First-principles data

According to LAK on r²SCAN geometries, an In atom (bonded to 5 O at 2.11 to 2.26 Å) in amorphous InGaZnO$_4$ (a-InGaZnO$_4$) (quenched sample no. 7, free of defects) (remark: such values missed their lab check, which had only other elements; a learned potential made the glass) has an indium-115 quadrupolar coupling C_Q of -94 MHz.